Calculated properties

With HSE06 (VASP, on a learned potential's structure, mesh: 2), we obtain for the Ge migration path Si(0)-Si(+2)-O at the SiO2-on-Si(001) interface (model A, entry 32, Si-Si spacing 2.36 Å, Si-O-Si angle 142 deg) an energy difference for the hop (final minus initial) of 0.280 eV.
Calculations on the As migration path Si(0)-Si(+2)-O at the SiO2-on-Si(111) interface (model A, entry 8, Si-Si spacing 2.41 Å, Si-O-Si angle 130 deg) with HSE06 (CP2K, on relaxed structures, arrangements: 3, spin orbit: False) yield an energy difference for the hop (final minus initial) of 1.09 eV.
Calculations on the B hop along Si(0)-Ge-O at a strain of -5.0% (Ge in place of Si(II), Si(001)/SiO2 interface, model A, entry #32, r(Si-Si) = 2.36 Å, θ(Si-O-Si) = 142°) with r2SCAN (VASP, relaxed, arrangements: 3, force limit: 0.03, spin orbit: False) yield an energy difference for the hop (final minus initial) of -0.640 eV.
Calculations on the O–Si⁴⁺–O hop of hydrogen around site 16 (∠Si–O–Si = 131° and 139°) in model D of a thick Si(001)–SiO2 interface with a net charge of +1 with r2SCAN (VASP, on a learned potential's structure, repeats: 2x1x1) yield an energy difference for the hop (final minus initial) of 0.480 eV.